DFT results

Ag substituting for Se in free-standing monolayer 2H-WSe2 was studied in rev-vdW-DF2 (remark: a lower bound, as the guest's own compounds aren't counted; not checked against measurements), where its energy of formation when neutral, tungsten-rich, taking silver from its fcc crystal equals 2.60 eV and its energy of formation when neutral, selenium-rich, taking silver from its fcc crystal equals 3.34 eV. baddeleyite-type (P21/c) Hf0.5Zr0.5O2 with Mg substituting 3.12% of the cations, dopant-compensating vacancies on 1.56% of the O sites and additional uncompensated vacancies on 3.12% of the O sites (stress-free, Zr16Hf15MgO61 SQS supercell, one configuration) was studied in r2SCAN+rVV10, where its ECN of O equals 3.4 and its mean bond distance of O to its bonded neighbours equals 2.130 angstrom. The etch reaction 1/2 Ga2O3(s) + 3 HCl(g) + 2 NH3(g) → GaCl3(NH3)2(g) + 1.5 H2O(g) of bulk solid Ga2O3 in C2/m was studied in RPBE//r2SCAN+rVV10 (remark: only r2SCAN+rVV10 has a lab check's verdict), where its overall reaction energy per removed atom equals -2.42 eV. Within PBEsol, a single N adatom on Cu(100) (remark: not checked against measurements) is found to have an E_b of the adatom relative to the free atom (negative = bound) of -5.257 eV. Within ωB97M-V//r2SCAN+rVV10, the reaction Hf* + Htfac(g) → Hf(tfac)* + H* (on O) (tfac = trifluoroacetylacetonate) at a top Hf atom (originally bonded to 6 O) on clean monoclinic HfO2(-111) surface (lateral cell area of 1.31 nm²) (remark: not checked against measurements) is found to have a ΔE of ligand uptake of -3.19 eV. Within r2SCAN+rVV10, (Al, F) co-doped rutile TiO2 with 1 Al replacing Ti and 1 F replacing O in 8 formula units (most stable configuration found, (101)-oriented film pseudomorphic on MoO2, P1 symmetry, axes of the ideal rutile cell) (remark: not checked against measurements; functionals disagree on how polar it is; for one orientation of the dopants; undoped rutile TiO2 comes out much too soft; includes local shifts around the defects) is found to have an average Ti polar off-centering along a of 0.006 angstrom, a site-averaged Ti polar displacement δ_b of 0.020 angstrom and a mean Ti polar displacement ⟨u_c⟩ of 0.049 angstrom. the third transition state in the aqueous cleavage of the Si-N bond of Si(NH2)2F-NHSiH3 (a cluster model of silicon nitride) by water (4 further explicit waters, in pure water, associative path; at this point: 2 H transfers) was studied in ωB97M-V/SMD//B3LYP-D4, where its Wiberg bond order (WBO) of the silicon–nitrogen bond to the leaving group equals 0.78, its charge of the central Si in Knizia's intrinsic atomic orbital scheme equals 1.81 e and its leaving N atom charge (IAO) equals -1.18 e. Within rev-vdW-DF2, an overlayer of OH on Si-terminated CoSi2(111) (simulation cell of 1.12 nm² in the surface plane) (remark: lies above a mixture of thinner and denser layers in rev-vdW-DF2) is found to have an eΦ at an adsorbate coverage of 3.6 per nm² of 4.79 eV and a Δq_Bader per adsorbate (mean, negative for electron gain) at 3.6 nm⁻² of -0.78 e. Within CCSD(T)//ωB97X-D3(BJ), the gas-phase dissociative ionization e⁻ + BEtCl → BCl⁺ + C2H5 + 2 e⁻ (remark: not checked against measurements) is found to have a thermodynamic energy threshold E_thr at 0 K of 12.47 eV. substitutional F on the O site in amorphous In-Ga-O (In:Ga = 1:1) (Fermi level at the conduction-band minimum, relative to ½F2 and ½O2) was studied in HSE06 (relaxed in HSE06) (remark: a learned potential made the glass; not checked against measurements; some sites trap no further electrons; some of its traps are shallow in r2SCAN, and may ionise in a larger cell), where its standard deviation of the site-dependent formation energy for the charge state q = -1 equals 0.57 eV. the gas-phase reaction Lu(NMe2)3 → Lu(NMe2)2 + NMe2 was studied in PBE0-D3(BJ), where its interatomic distance from lutetium to the nitrogen atom of the leaving ligand in the reactant equals 2.115 angstrom, its total Wiberg-Mayer bond index to the leaving ligand equals 0.90, its relaxed force constant of the bond that breaks equals 237 N/m, its Q_Bader(L), L = leaving ligand, reactant geometry equals -0.69 e and its bond snapping energy (electronic, unrelaxed fragments) equals 334 kJ mol⁻¹. Within r2SCAN, diffusion of interstitial Fe in GaInO4Zn in P2/m (with its cations ordered, path: the lowest for long-range travel along one line, charge +2) (remark: a rival form or path lies close; the supercell may bias an open shell's anisotropy; a doubtful electronic state; not checked against measurements) is found to have an activation energy for migration under hydrostatic strain, volume change -1.5% of 0.588 eV, an activation energy for migration under hydrostatic strain, volume change +1.5% of 0.699 eV, an E_m at -2% biaxial (001) in-plane strain of 0.532 eV, a migration energy at -1% strain under uniaxial stress along [100] of 0.678 eV and a migration energy at +1% strain under uniaxial stress along [100] of 0.611 eV. an overlayer of PF3 on Al-terminated RuAl(100) (simulation cell of 1.07 nm² in the surface plane) was studied in harmonic free energies on optB88-vdW//rev-vdW-DF2 (remark: not checked against measurements; rough, and ignores reactions), where its equilibrium surface coverage at 400 °C under 10 Pa of PF3 equals 1.9 per nm². a Se vacancy with added F near the interface of amorphous HfO2 on monolayer WSe2 (1.6 Å into the monolayer WSe2 from interface 1) was studied in r2SCAN+rVV10 (remark: one site in one model; includes a wider rearrangement of the stack; its depth differs with its charge; not checked against measurements), where its binding energy (positive if bound) relative to interstitial F 1.8 Å into the amorphous HfO2 (Fermi level at mid-gap of monolayer WSe2) equals 0.71 eV and its binding energy (positive if bound) relative to interstitial F 1.8 Å into the amorphous HfO2 (Fermi level at the CBM of monolayer WSe2) equals 0.28 eV. Within transition-state theory on optB88-vdW//r2SCAN+rVV10, the reaction Hf(NMe2)4 → C8H23HfN4* + H* (by C-H scission; Hf(NMe2)4 = tetrakis(dimethylamido)hafnium) at a full inhibitor layer of acetylacetone (enol) (bound by Hacac → C5H7O2* + ½ H2; 2.5 per nm²) on Ru(0001) (clean surface) (surface cell area 1.57 nm², p = 10 Pa) (remark: not checked against measurements; the inhibitors move aside, over an unknown barrier; with estimated vibrations) is found to have a base-10 logarithm of the unimolecular rate constant from the adsorbed state in s⁻¹ at 250 °C of -0.9. Within HSE06, the point defect Ru_i in 2H-S2W in P63/mmc (remark: a lower state may be missing; a charge may not be stable; this method missed its lab check) is found to have a max. stable charge state q of 2 e and a lowest thermodynamically stable charge state of -2 e. Within PBEsol ΔSCF on r2SCAN+rVV10 geometries, an O atom (bonded to C, and to 2 Mo of the surface; O-C 1.30 Å, O-surface Mo 2.17 to 2.21 Å) of intact adsorbed W(CO)6 on Mo(110)-(2×1) with 0.5 ML of O in threefold hollow sites (0.89 nm⁻² coverage) (remark: its lab check passed, but had no case like this; at best metastable, as a reacted form is lower) is found to have an O 1s BE (vs. E_F, one-point calibration to experiment) of 531.80 eV. Within B2GP-PLYP-D3(BJ)//ωB97X-D3(BJ), gaseous ZnCl(OPh) (name: chloro(phenoxo)zinc) (remark: not checked against measurements) is found to have an IP_vert of 8.35 eV, an adiabatic ionisation energy of 8.09 eV, an electron affinity (vertical) of 0.16 eV, an adiabatic electron affinity of 1.18 eV and an anion VDE of 2.59 eV. the gas-phase dissociative electron attachment e⁻ + NbO(OMe)3 → NbO(OMe)2 + OCH3⁻ was studied in B2GP-PLYP-D3(BJ)//ωB97X-D3(BJ) (remark: not checked against measurements), where its thermodynamic energy threshold E_thr at 0 K equals 3.19 eV. Within ωB97X-D3(BJ), gaseous HfCp2Cl is found to have a net dipole moment of 3.23 D. Ruddlesden-Popper Sr3Ti2O7 with 1 La_Sr + 1 Al_Ti in a supercell of 2 formula units (lowest arrangement found, stress-free, space group Amm2, the ideal Ruddlesden-Popper cell's axes a ≤ b, single domain at 0 K and fixed strain) was studied in r2SCAN+rVV10 with PBEsol's Born charges and ε∞ (remark: this method missed its lab check; functionals disagree on whether it's polar), where its dielectric constant along b between fields of ±1 MV/cm equals 56.0, its ΔP_b from 0 to 1 MV/cm (E ∥ b) equals 4.87 μC/cm² and its volumetric capacitive energy density at 1 MV cm⁻¹ along b equals 2.40 J/cm³. An O atom (bonded to 3 In; 3.08 Å from the defect) at an O vacancy (charge +2; the missing O was bonded to 3 In; nearest metals In at 2.1 Å, In at 2.2 Å, In at 2.3 Å, In at 3.2 Å and In at 3.3 Å) in a-In–Ga–Zn–O with cation ratio In:Ga:Zn = 3:1:1 was studied in r2SCAN (remark: not checked against measurements; a learned potential made the glass; without the cell's charged background, about 0.2 eV higher per unit of positive charge; with the core hole its sign may differ), where its initial-state oxygen 1s core-electron binding energy minus its mean value in the film without defects equals -0.01 eV and its initial-state ΔBE(O 1s) vs. the same atom without the defect equals 0.38 eV. Within PBEsol, interstitial O in a stack of amorphous Al2O3 between W(110) electrodes with 6.2 more O per nm² (in the electrode, 3.3 Å from interface 1, 8.8×10¹³ cm⁻²) (remark: one site in one model) is found to have a Bader charge on O of -1.28 e. the asymmetric 90° grain boundary (-2 -2 1)/(1 2 -2) in C49 ZrSi2 was studied in r2SCAN + Landauer transport (remark: this method missed its lab check on pure metals' clean boundaries; nearly the same lattice carries on across it, as at a twin), where its RA equals 2.91 fΩ m², its average reflection probability R for electrons incident from the (-2 -2 1) grain equals 46.9 %, its average reflection probability R for electrons incident from the (1 2 -2) grain equals 52.4 % and its Landauer–Büttiker conductance per unit area equals 0.1705 ×10¹⁵ S/m².